Within r²SCAN-L, W_{Nb} in CrNNb (space group P4/nmm) (1 in 8) is found to have a substitution energy E_sub of 1.86 eV. Ni_{Co} in CoRu3Sc2 (space group R-3m) (1 in 4) was studied in r²SCAN, where its substitution energy E_sub equals -0.26 eV. Within r²SCAN+D3(BJ), Be_{Ge} in rutile germania (space group P4_2/mnm) (1 in 16) (remark: doubtful: it includes the strain energy of another functional's geometry) is found to have a substitution energy E_sub of 3.30 eV. Within HSE06, Pt substituting for Au in Zr4AuSnC2 (space group P-6m2) (1 in 4) (remark: doubtful: it includes the strain energy of another functional's geometry) is found to have a substitution energy E_sub of -0.64 eV. Sc_{Ti} (site 2 of 2) in C4GaTi8 (space group C2/m) (1 in 16) was studied in PET-OMat-S (machine-learned potential), where its substitution energy E_sub equals 0.31 eV. Within r²SCAN, Pt_{Ag} (14-fold site) in Ag8Cu4La (space group C2/m) (1 in 16) is found to have a substitution energy E_sub of -0.77 eV. Sb_{Te} in Cu3NiTe4 (space group P-43m) (1 in 16) was studied in SG4 (remark: doubtful: it includes the strain energy of another functional's geometry), where its substitution energy E_sub equals 0.43 eV. Al substituting for Si (next to 4 Ir and 1 Si) in La2Ir3RhSi4 (space group C222) (1 in 12) was studied in r²SCAN, where its substitution energy E_sub equals 0.29 eV. Within HSE06, Zn_{Al} in Ag4AlMg3 (space group R-3m) (1 in 4) (remark: doubtful: it includes the strain energy of another functional's geometry) is found to have a substitution energy E_sub of 0.12 eV. Mo_{Al} in Al2Pd (space group Fm-3m) (1 in 32) was studied in PBEsol (remark: doubtful), where its substitution energy E_sub equals 2.75 eV. Within HSE06+D3(BJ), Sb_{Pt} (site 2 of 2) in Pt2Se10Ta2Zr (space group P3m1) (1 in 6) (remark: doubtful: it includes the strain energy of another functional's geometry) is found to have a substitution energy E_sub of 1.17 eV. Within PBEsol+D3(BJ), S_{Si} in magnesium silicide (Mg2Si) (space group Fm-3m) (1 in 16) (remark: doubtful: it includes the strain energy of another functional's geometry) is found to have a substitution energy E_sub of -1.48 eV. Within r²SCAN+rVV10+SOC, Ca_{Ir} in CuAu-type IrNb (1 in 16) is found to have a substitution energy E_sub of 3.33 eV. Within HSE06+D3(BJ), W_{Mo} (next to 2 Mo, 5 Se and 1 Te) in Mo2Se3Te (space group Pm) (1 in 8) is found to have a substitution energy E_sub of 0.36 eV. Hf_{Sc} in BiRuSc2 (space group P4/mmm) (1 in 16) was studied in r²SCAN, where its substitution energy E_sub equals 0.51 eV. Within optPBE-vdW, O_{Cl} in PbFCl-type calcium hydride chloride (space group P4/nmm) (1 in 16) (remark: doubtful: it includes the strain energy of another functional's geometry) is found to have a substitution energy E_sub of 1.86 eV. Within PBEsol, Pb substituting for V in CaV2O5 (space group P21/m) (1 in 8) (remark: doubtful: the cell isn't fully relaxed) is found to have a substitution energy E_sub of 3.70 eV. S substituting for N (site 4 of 4) in YSc6N7 (space group Immm) (1 in 14) was studied in PBEsol, where its substitution energy E_sub equals 0.54 eV. Within PBEsol, Si_{Ti} in ilmenite nickel(II) titanate (1 in 8) (remark: not the ground state) is found to have a substitution energy E_sub of 1.70 eV. F_{O} (site 1 of 3) in keatite (silicon dioxide) (1 in 24) was studied in MS-PBEl (remark: doubtful: it includes the strain energy of another functional's geometry), where its substitution energy E_sub equals 2.86 eV. Within rMS-RPBEl, Sn_{Al} in AgAl3Ti2 (space group R-3m) (1 in 12) (remark: doubtful: it includes the strain energy of another functional's geometry) is found to have a substitution energy E_sub of 0.70 eV. Within HSE06, Ni_{Cu} in CuMn2Pd5 (space group I4/mmm) (1 in 4) is found to have a substitution energy E_sub of -0.04 eV. Within LDA, Na_{Li} in AsCuLi2 (space group P-3m1) (1 in 36) (remark: doubtful: it includes the strain energy of another functional's geometry) is found to have a substitution energy E_sub of 0.73 eV. Sn_{As} in AsBiSe (space group Pnma) (1 in 8) was studied in HSE06 (remark: doubtful: it includes the strain energy of another functional's geometry), where its substitution energy E_sub equals 0.51 eV.